Calculated properties

When the reaction Mo(C6H6)2 → C12H11Mo* + H* (by C-H scission) on clean (0001) surface of cobalt (in-plane cell area 0.84 nm²) is calculated with RPBE//r2SCAN+rVV10 (remark: r2SCAN+rVV10 missed its lab check on barriers; a higher saddle may lie on the way; crowded by its periodic images; the adsorbed molecule has a nearly broken bond), the activation energy from the adsorbed state is 1.11 eV.
When a Sn atom (bonded to 4 Cl, and to N of the surface) of intact adsorbed SnCl4 on Si<sub>3</sub>N<sub>4</sub>(0001) (β phase, NH<sub>2</sub>: 6.0 nm⁻², NH: 6.0 nm⁻²) (coverage = 0.67/nm2) is calculated with r2SCAN ΔSCF on r2SCAN+rVV10 geometries (remark: not checked against measurements), the initial-state component of the Sn 3d5/2 binding energy shift with respect to Sn coordinated by 4 Cl atoms in gaseous SnCl<sub>4</sub> is -2.00 eV.
When an unsupported 8-cation-layer HfO<sub>2</sub> (100) slab cleaved from the tetragonal P42/nmc phase (indexed with a = 3.6 Å, b = 3.6 Å, c = 5.2 Å, coverage of 1 HF per 37 Å² on each surface) is calculated with r2SCAN+rVV10 (remark: not checked against measurements; it may have no barrier to the lower form; only metastable), the bond length averaged over surface fluorine atoms attached to 1 cation is 1.93 Å, the average atoms-in-molecules (AIM) charge per surface F atom bonded to 1 cation is -0.72 e, the average surface M–O_3c bond length is 2.09 Å, the average q<sub>Bader</sub> of surface O bound to 3 cations is -1.30 e, the average bond length of surface OH bridging 2 metal atoms is 2.21 Å and the average Bader charge of surface OH bonded to 2 cations is -0.69 e.
When EtI adsorbed on diamond(100)-(2×1), with one H on each dimer atom (not dissociated, surface concentration 0.99E14 cm-2) is calculated with ωB97M-V//r2SCAN+rVV10 (remark: not checked against measurements), the adsorption energy E<sub>ads</sub> (negative = exothermic) is -0.44 eV.
We ran PBEsol on HSE06 geometries on the model's 4 Si atoms bonded to two O, one Ge and one Si in the Si0.5Ge0.5 in a stack of SiO<sub>2</sub>/Si<sub>0.5</sub>Ge<sub>0.5</sub>(001) with the substrate at its relaxed lattice constant (remark: atoms' shifts narrowly missed their lab check; one small model of the interface; the alloy is an ordered stand-in; the frozen core made Si's shifts 12% too large in test molecules) and found that its average Si 2p binding-energy shift in the initial-state approximation, referenced to the mean of the silicon atoms inside the Si<sub>0.5</sub>Ge<sub>0.5</sub> is 0.73 eV, its lowest initial-state Si 2p BE shift with respect to the average line position in the Si<sub>0.5</sub>Ge<sub>0.5</sub> interior is 0.55 eV and its top of the range of initial-state Si 2p core-level shifts referenced to the average line inside the Si<sub>0.5</sub>Ge<sub>0.5</sub> is 1.10 eV.
We ran rev-vdW-DF2 on Al(Me-amd) adsorbed on Ir(111) (Me-amd: N,N'-dimethylacetamidinate) and found that its net Bader charge of the adsorbate is 1.39 e, its adsorbate-induced work function change, one adsorbate per 1.03 nm² is -1.71 eV and its harmonic ν<sub>max</sub> of the adsorbate is 3054 cm⁻¹.
We ran scalar-relativistic r2SCAN on the isolated neutral Rb–Y diatomic system (lowest electronic state found, unrestricted calculation) and found that its 2M_S at R = 0.8 Å is 0.00, its 2M_S at R = 0.9 Å is 2, its 2M_S at R = 1 Å is 0.00, its 2M_S at R = 1.1 Å is 0.00, its 2M_S at R = 1.6 Å is 2 and its 2M_S at R = 1.8 Å is 2.
When amorphous gallium zinc oxide (5:1 Ga:Zn) with one O replaced by N (at the position of a host O atom formerly bound to Ga (1.87 Å), Ga (1.93 Å) and Ga (1.95 Å)) is calculated with HSE (remark: a learned potential made the glass; not checked against measurements, and a related check on crystals missed; one site in one model), the (+/-) thermodynamic transition level above the valence band edge is 1.95 eV.
When hydrolytic Si–N scission mediated by aqueous H<sub>3</sub>PO<sub>4</sub> in a Si(NH<sub>2</sub>)F<sub>2</sub>-NH<sub>2</sub> cluster representing silicon nitride (associative attack at 1 molar etchant, with 3 more water molecules included explicitly) is calculated with ωB97M-V/SMD//B3LYP-D4 (remark: this method missed its lab check), the electronic energy change from the isolated reactants to intermediate 3 (adduct) is -168.7 kJ mol⁻¹, the ΔE<sub>el</sub>(TS4, H transfer) vs. separated reactants is -162.6 kJ mol⁻¹, the IM4 adduct electronic energy relative to the sum of the isolated reactant energies is -178.8 kJ mol⁻¹, the electronic energy ΔE of transition state 5 (Si–O scission) with respect to the free reactants is -124.3 kJ mol⁻¹, the electronic energy change from the separated reactants to the fifth intermediate (an adduct) is -133.7 kJ mol⁻¹ and the electronic energy of the sixth transition state relative to the separated reactants (Si-O forms and H transfer) is -124.6 kJ/mol.
When an inhibitor layer of (dimethylamino)trimethylsilane (bound by SiMe3(NMe2) + H* → SiC3H9* + C2H7N) on a-InGaZnO<sub>4</sub> (6.9 OH/nm²) (in-plane cell area 1.16 nm²) is calculated with r2SCAN+rVV10 (remark: this method missed its lab check on layers' densities and losses; one patch of a glass that a learned potential made; the slab has a lower form), the reaction energy per added molecule from 0 to 0.9 per nm² is -1.07 eV, the reaction energy per added molecule from 0.9 to 1.7 per nm² is -1.02 eV, the reaction energy per added molecule from 1.7 to 2.6 per nm² is -0.96 eV, the reaction energy per added molecule from 2.6 to 3.4 per nm² is -0.61 eV and the reaction energy per added molecule from 3.4 to 4.3 per nm² is 0.65 eV.
We ran r²SCAN on Cl interstitial in 1:2:1 (In:Ga:Zn) amorphous In-Ga-Zn oxide (charge -1, as a chloride ion, with Cl bonded to Ga at 2.28 Å, In at 2.57 Å) (remark: a learned potential made the glass) and found that its largest harmonic vibrational wavenumber with only the defect atoms free to move is 309 cm⁻¹ and its QTAIM charge of that Cl atom is -0.65 e.
When an O atom (bonded to 2 In and 2 Ga at 1.84 to 2.43 Å) in amorphous indium gallium zinc oxide with an atomic ratio of In:Ga:Zn = 4:2:3 (melt-quench model no. 5, without defects) is calculated with LAK on r2SCAN geometries (remark: such values missed their lab check; a learned potential made the glass), the ¹⁷O quadrupole coupling constant (C_Q) is -2.45 MHz.
We ran B2GP-PLYP-D3(BJ)//ωB97X-D3(BJ) on the gas-phase dissociative ionization e⁻ + NHiPr → NiPr + H⁺ + 2 e⁻ (parent molecule: isopropylaminyl radical) (remark: not checked against measurements) and found that its minimum energy thermochemically required for the reaction at 0 K is 17.14 eV.
When the isolated neutral V–Xe diatomic system (energy: CM frame, scattering: classical, potential: repulsive part, state: lowest found) is calculated with scalar-relativistic PBE0 (remark: not checked against measurements), the transport cross section at 100 eV is 4.84 Å², the transport cross section at 300 eV is 2.93 Å², the transport cross section at 1000 eV is 1.50 Å² and the transport cross section at 3000 eV is 0.772 Å².
When the reaction Al(hfac)(CH3)* → Al(hfac)* + CH3* on Cu(111) (hfac: hexafluoroacetylacetonate) is calculated with rev-vdW-DF2 (remark: this method puts whole depositions too far uphill), the reaction energy relative to isolated adsorbed species, without coadsorbate interactions is 0.69 eV.
When Au on Si's site next to N on Si's site in diamond cubic Si (Fd-3m) (charge 0, C3v symmetry, atom: the defect's N, with 3 Si as neighbours) is calculated with r²SCAN (remark: the ground state's spin is unsure; another spin is lower in r2SCAN), the highest single-atom vibrational wavenumber with all other atoms frozen is 585 cm⁻¹, the Einstein-oscillator wavenumber ν̃_E for one atom vibrating along its second-stiffest axis in an otherwise rigid lattice is 584 cm⁻¹ and the ν̃_E (softest axis, all other atoms fixed) is 327 cm⁻¹.